Calculated properties

Calculations on In₂USnCl₈ [P-1] with r2SCAN+rVV10 shifted to the HSE06 gap yield a refractive index for 589 nm light polarised at an angle of 32° to the a-axis of 2.01, a principal refractive index at 589 nm (axis inclined 36° to c) of 2.11 and an index of refraction at 47° to the b-axis for a wavelength of 589 nm of 2.12. Calculations on Li₄FeSiO₆ [C2] with r2SCAN+U shifted to the HSE06 gap yield a refractive index at 589 nm approximately along c* of 2.00, a refractive index for 589 nm light polarised at an angle of 3° to the a-axis of 2.20 and a b-axis refractive index at 589 nm of 2.20. Calculations on CoSbAsO₆ [P-31c] with r2SCAN+U shifted to the HSE06 gap yield a n(E ⊥ c) at 589 nm of 2.03 and a refractive index along the c axis at 589 nm of 1.95. As measured, Ba0.5Sr0.5TiO3 (alloy, Pm-3m) has a refractive index of 2.37 (film, at 600 nm, 298 K) and a refractive index of 2.45 (film, at 470 nm, 298 K). Calculations on BaSrTi₂O₆ [I4mm] with r2SCAN shifted to the HSE06 gap yield a n(E ⊥ c) at 589 nm of 2.32 and a refractive index along the c axis at 589 nm of 2.27. With r2SCAN shifted to the HSE06 gap, we obtain for SrSi₇N₁₀ [Pc] a principal refractive index at 589 nm (axis inclined 27° to c) of 1.97, a b-axis refractive index at 589 nm of 1.97 and a refractive index for 589 nm light polarised at an angle of 11° to the a-axis of 1.99. Calculations on In2SiO5 [Pnnm] with r2SCAN shifted to the HSE06 gap yield a na(589 nm) of 1.74, a b-axis refractive index at 589 nm of 1.76 and a refractive index along the c axis at 589 nm of 1.75. Calculations on BiSbBr₆ [C2] with r2SCAN+rVV10 shifted to the HSE06 gap yield a n(589 nm, E ⊥ ab) of 2.48, a na(589 nm) of 2.54 and a b-axis refractive index at 589 nm of 2.54. With r2SCAN+U shifted to the HSE06 gap, we obtain for CeGdAl₂O₆ [Imm2] a na(589 nm) of 1.98, a b-axis refractive index at 589 nm of 1.97 and a refractive index along the c axis at 589 nm of 2.00. With r2SCAN+U shifted to the HSE06 gap, we obtain for NaLi2CoF6 [P1] a refractive index for 589 nm light polarised at an angle of 55° to the a-axis of 1.47, an index of refraction at 30° to the b-axis for a wavelength of 589 nm of 1.47 and a principal refractive index at 589 nm (axis inclined 30° to c) of 1.53. With r2SCAN shifted to the HSE06 gap, we obtain for Ba₃Eu₂Si₂N₆ [C2/c] a b-axis refractive index at 589 nm of 1.73, a principal refractive index at 589 nm (axis inclined 48° to c) of 1.86 and a refractive index for 589 nm light polarised at an angle of 36° to the a-axis of 2.03. With r2SCAN shifted to the HSE06 gap, we obtain for KCu2TaS4 [Ama2] a na(589 nm) of 2.38, a b-axis refractive index at 589 nm of 2.39 and a refractive index along the c axis at 589 nm of 2.51. With r2SCAN+U shifted to the HSE06 gap, we obtain for AgCo(SeO₃)₂ [Pna2₁] a na(589 nm) of 2.17, a b-axis refractive index at 589 nm of 2.26 and a refractive index along the c axis at 589 nm of 2.25. Calculations on CsKCuSb [Cmcm] with r2SCAN+rVV10 shifted to the HSE06 gap yield a na(589 nm) of 2.68, a b-axis refractive index at 589 nm of 3.06 and a refractive index along the c axis at 589 nm of 3.74. With r2SCAN+rVV10 shifted to the HSE06 gap, we obtain for RhSbSe₄ [C2/m] a RI (589 nm, ⊥ bc plane) of 3.80, a b-axis refractive index at 589 nm of 4.33 and a refractive index along the c axis at 589 nm of 5.16. With r2SCAN shifted to the HSE06 gap, we obtain for BiCdS₂Br [C2/m] a principal refractive index at 589 nm (axis inclined 37° to c) of 2.77, a refractive index for 589 nm light polarised at an angle of 38° to the a-axis of 3.03 and a b-axis refractive index at 589 nm of 3.15. With r2SCAN shifted to the HSE06 gap + spin-orbit coupling, we obtain for Cs₃Bi₂ScS₆ [C2/m] a n(589 nm, E ⊥ ab) of 2.77, a na(589 nm) of 3.35 and a b-axis refractive index at 589 nm of 3.35. With r2SCAN+rVV10 shifted to the HSE06 gap, we obtain for C₈H₄N₄O₂Pb [C222₁] a na(589 nm) of 1.85, a b-axis refractive index at 589 nm of 2.14 and a refractive index along the c axis at 589 nm of 1.79. Calculations on Cs₄RbCuSb₂ [R-3m] with r2SCAN+rVV10 shifted to the HSE06 gap yield a n(E ⊥ c) at 589 nm of 3.31 and a refractive index along the c axis at 589 nm of 4.37. Calculations on Tl₂UF₆ [Immm] with r2SCAN+U shifted to the HSE06 gap yield a na(589 nm) of 1.71, a b-axis refractive index at 589 nm of 1.72 and a refractive index along the c axis at 589 nm of 1.73. Calculations on Cu2InAlSe4 [I-4] with r2SCAN shifted to the HSE06 gap yield a n(E ⊥ c) at 589 nm of 3.01 and a refractive index along the c axis at 589 nm of 2.97. Calculations on BaMg₂As₂ [I4/mmm] with r2SCAN+rVV10 shifted to the HSE06 gap yield a n(E ⊥ c) at 589 nm of 3.35 and a refractive index along the c axis at 589 nm of 3.74. With r2SCAN shifted to the HSE06 gap, we obtain for Ba₂RhOF₆ [Cc] a refractive index along the c axis at 589 nm of 1.98, a RI (589 nm, ⊥ bc plane) of 1.69 and a b-axis refractive index at 589 nm of 1.74. With r2SCAN+rVV10 shifted to the HSE06 gap, we obtain for C₁₃H₁₈N₄O₃S [P-1] an index of refraction at 34° to the b-axis for a wavelength of 589 nm of 1.55, a principal refractive index at 589 nm (axis inclined 21° to c) of 1.90 and a refractive index for 589 nm light polarised at an angle of 25° to the a-axis of 2.18. With r2SCAN+rVV10 shifted to the HSE06 gap, we obtain for Ca₂GeTe₃ [Immm] a na(589 nm) of 3.65, a b-axis refractive index at 589 nm of 3.13 and a refractive index along the c axis at 589 nm of 3.48.